Calculated properties

the H⁻ + PH(NiPr2)⁺ ion-pair channel of gas-phase PH2(NiPr2) under electron impact was studied in r2SCAN-D4//ωB97X-D3(BJ) (remark: not checked against measurements), where its minimum energy thermochemically required for the reaction at 0 K equals 8.68 eV.
Within r2SCAN-D4//ωB97X-D3(BJ), the gas-phase dissociative ionization e⁻ + ZnMe(NMe2) → ZnMe + NMe2⁺ (rearranged) + 2 e⁻ (remark: not checked against measurements) is found to have a minimum energy thermochemically required for the reaction at 0 K of 8.74 eV.
Within PBE0-D3(BJ)//ωB97X-D3(BJ), the gas-phase dissociative electron attachment e⁻ + Hf(CF3)(NMe2)3 → Hf(NMe2)3⁻ + CF3 (remark: not checked against measurements) is found to have a minimum energy thermochemically required for the reaction at 0 K of 3.46 eV.
the gas-phase dissociative ionization e⁻ + GeMe2(NMe2) → GeMe2⁺ + NMe2 + 2 e⁻ was studied in CCSD(T)//ωB97X-D3(BJ) (remark: not checked against measurements), where its minimum energy thermochemically required for the reaction at 0 K equals 10.04 eV.
the gas-phase dissociative ionization e⁻ + SeCl(NEt2) → Se(NEt2) + Cl⁺ + 2 e⁻ was studied in CCSD(T)//ωB97X-D3(BJ) (remark: not checked against measurements), where its minimum energy thermochemically required for the reaction at 0 K equals 15.43 eV.
the gas-phase dissociative ionization e⁻ + YCp2(SH) → YCp(SH)⁺ + Cp + 2 e⁻ was studied in B2GP-PLYP-D3(BJ)//ωB97X-D3(BJ) (remark: not checked against measurements), where its minimum energy thermochemically required for the reaction at 0 K equals 10.27 eV.
the gas-phase dissociative ionization e⁻ + SiCl3(OiPr) → SiCl3 + OiPr⁺ (rearranged) + 2 e⁻ was studied in CCSD(T)//ωB97X-D3(BJ) (remark: not checked against measurements), where its minimum energy thermochemically required for the reaction at 0 K equals 10.90 eV.
the gas-phase ion-pair formation e⁻ + SbMe2(NEt2) → SbMe2⁻ + NEt2⁺ (rearranged) + e⁻ was studied in B2GP-PLYP-D3(BJ)//ωB97X-D3(BJ) (remark: not checked against measurements), where its minimum energy thermochemically required for the reaction at 0 K equals 6.49 eV.